We ran scalar-relativistic ωB97M-V on a neutral C atom interacting with a neutral Mn atom in vacuum (energies in the center-of-mass system, classical scattering by the repulsive branch of the lowest state identified) (remark: not checked against measurements) and found that its momentum-transfer cross section (at 100 eV) is 1.81 Å², its momentum-transfer cross section (at 300 eV) is 1.07 Å², its momentum-transfer cross section (at 1000 eV) is 0.486 Å² and its momentum-transfer cross section (at 3000 eV) is 0.197 Å².
When a neutral Ge atom interacting with a neutral Re atom in vacuum (energies in the center-of-mass system, classical scattering by the repulsive branch of the lowest state identified) is calculated with scalar-relativistic CCSD(T) (remark: not checked against measurements; less sure, as one determinant describes the pair poorly), the momentum-transfer cross section (at 100 eV) is 4.62 Å².
We ran scalar-relativistic Hartree-Fock on an isolated pair of neutral S and Tc atoms (lowest electronic state found, classical scattering by the repulsive part of the potential, by centre-of-mass energy) (remark: not checked against measurements) and found that its momentum-transfer cross section (at 100 eV) is 3.85 Å², its momentum-transfer cross section (at 300 eV) is 2.36 Å², its momentum-transfer cross section (at 1000 eV) is 1.20 Å² and its momentum-transfer cross section (at 3000 eV) is 0.575 Å².
When a neutral O atom interacting with a neutral Se atom in vacuum (energies in the center-of-mass system, classical scattering by the repulsive branch of the lowest state identified) is calculated with scalar-relativistic PBE0 (remark: not checked against measurements), the momentum-transfer cross section (at 100 eV) is 2.49 Å², the momentum-transfer cross section (at 300 eV) is 1.50 Å², the momentum-transfer cross section (at 1000 eV) is 0.701 Å² and the momentum-transfer cross section (at 3000 eV) is 0.312 Å².
When a neutral Kr atom interacting with a neutral La atom in vacuum (energies in the center-of-mass system, classical scattering by the repulsive branch of the lowest state identified) is calculated with scalar-relativistic LDA (remark: not checked against measurements), the momentum-transfer cross section (at 100 eV) is 5.72 Å², the momentum-transfer cross section (at 300 eV) is 3.46 Å², the momentum-transfer cross section (at 1000 eV) is 1.84 Å² and the momentum-transfer cross section (at 3000 eV) is 0.977 Å².
We ran scalar-relativistic LDA on a neutral Cl atom interacting with a neutral Rb atom in vacuum (energies in the center-of-mass system, classical scattering by the repulsive branch of the lowest state identified) (remark: not checked against measurements) and found that its momentum-transfer cross section (at 100 eV) is 4.16 Å², its momentum-transfer cross section (at 300 eV) is 2.43 Å², its momentum-transfer cross section (at 1000 eV) is 1.15 Å² and its momentum-transfer cross section (at 3000 eV) is 0.551 Å².
We ran scalar-relativistic ωB97M-V on a neutral O atom interacting with a neutral Pd atom in vacuum (energies in the center-of-mass system, classical scattering by the repulsive branch of the lowest state identified) (remark: not checked against measurements) and found that its momentum-transfer cross section (at 100 eV) is 2.63 Å², its momentum-transfer cross section (at 300 eV) is 1.59 Å², its momentum-transfer cross section (at 1000 eV) is 0.827 Å² and its momentum-transfer cross section (at 3000 eV) is 0.379 Å².
When a neutral As atom interacting with a neutral In atom in vacuum (energies in the center-of-mass system, classical scattering by the repulsive branch of the lowest state identified) is calculated with scalar-relativistic r²SCAN (remark: not checked against measurements), the momentum-transfer cross section (at 100 eV) is 4.53 Å², the momentum-transfer cross section (at 300 eV) is 2.94 Å², the momentum-transfer cross section (at 1000 eV) is 1.65 Å² and the momentum-transfer cross section (at 3000 eV) is 0.863 Å².